Simulation summary

Y3NiGe3 (C2/m)
functional: r²SCAN
crystal density: 6.25 g/cc
E$_{compound}$ − E$_{competing}$ phases: 6 meV per atom
crystal binding energy relative to isolated atoms: 5.01 eV/atom
density of states at the Fermi level: 0.50 per eV per atom

DyPt2Ge2 (I4/mmm)
functional: r2SCAN+rVV10
crystal density: 12.76 g/cc
E$_{compound}$ − E$_{competing}$ phases: 89 meV per atom
density of states at the Fermi level: 0.51 per eV per atom